DFT results

PbSb2O6-type calcium metaantimonate (P3̄1m), (112̄0) face, 7.9 Å thick
functional: r2SCAN
electron affinity: 5.32 eV

marcasite-type ruthenium diphosphide, V_P (q = 0) defect, supercell size: 24 atoms
functional: PBEsol
theoretical maximum gap around the Fermi energy: 0.236 eV
theoretical energy of the lowest unoccupied state relative to the highest occupied state: 0.000 eV
lab value: undoped RuP2 (Pnnm): optical gap = 1.0 eV (ceramic, 298 K, approximate, sintered, diffuse reflectance)

Al1 As6 Ga1 In4 (Cm)
functional: r2SCAN
lattice parameter a: 7.303 Å
lattice parameter b: 12.63 Å
cell length c: 7.303 Å
crystal density: 5.263 g/cm3
mean nearest-neighbor separation: 2.518 Å
lattice parameter β (conventional cell): 109.7 °

PbCdTe2 (R-3m), (11-20) surface, 4.4 Å film
functional: PBEsol
IP: 4.92 eV

B1 Ga1 N1 P1 (P3m1)
functional: GW (G0W0 from PBE)
theoretical VBM–CBM gap: 1.38 eV

Al5 As5 Ga2 P2 (Cm), As_P (q = 0) defect (site 1 of 2), supercell size: 42 atoms, reference: pure elements
functional: SevenNet-0 (machine-learned potential)
defect formation enthalpy ΔH_f: 0.24 eV

Bi2 S3 Sb2 Te3 (Cm)
functional: PBE+D3(BJ)
lattice parameter a: 20.00 Å
lattice parameter b: 4.156 Å
cell length c: 7.085 Å
crystal density: 6.537 g/cm3
mean nearest-neighbor separation: 2.777 Å
lattice parameter β (conventional cell): 100.3 °

orthorhombic MnP (Pnma), (001) surface, 8.8 Å film
functional: PBE
workfunction: 4.94 eV

rock-salt lutetium(III) nitride, (001) face, 11.8 Å thick
functional: r2SCAN
IP: 3.48 eV

ditantalum pentoxide (Cmmm), (010) face, 13.0 Å thick
functional: HSE06@PBE
theoretical VBM–CBM gap: 2.79 eV
lab value: bulk Ta2O5 (phase not stated): band gap = 4.2 eV (300 K)

Al2 Ga12 Li21 (R3̄), distant pair
functional: PBE
DOS within ~0.4 eV of E_F: 0.183 states/eV per atom

Ba2F2BrCl (P4mm)
functional: PBEsol
lattice parameter a: 4.407 Å
cell length c: 7.294 Å